Computed values

crystal & space group & system & theory & remark & result \\
\hline
CaScPt2Ga2 & P-3m1 & - & HSE12s & - & density of states within about 0.2 eV of the Fermi energy 0.451 states/eV per atom \\
Ca2Pd2Ge & C2/c & (010) surface, 11.2 Å film & DFT (PBEsol) & - & E_vac − E_F 3.39 eV \\
Mg3Au2Zn4 & C2/m & Li substituting for Zn (next to 2 Au, 6 Mg and 2 Zn), 1 in 16 & HSE06 hybrid DFT & doubtful: it includes the strain energy of another functional's geometry & substitutional energy -0.29 eV \\
tetragonal Nb5Ba2O9 & P4/mmm & Cs_Ba, on 1 of 4 sublattice sites & mBEEF & - & density of states within about 0.4 eV of the Fermi energy 0.181 states/eV per atom \\
tetragonal lanthanum vanadate & - & Sc_V, on 1 of 6 sublattice sites & r2SCAN meta-GGA & doubtful & total magnetic moment per cell 2 Bohr magnetons \\
CsCuBr3 & I4/mmm & (100) surface, 7.3 Å film & HSE06 hybrid DFT & - & electron affinity (EA) 5.71 eV \\
CrCo2Ge & Fm-3m & (110) surface, 4.0 Å film & DFT (PBEsol) & - & net magnetization 0.55 μB per atom \\
RbK2SnSb3 & Cm & (010) surface, 4.3 Å film & HISS+SOC & - & electron affinity (EA) 2.72 eV \\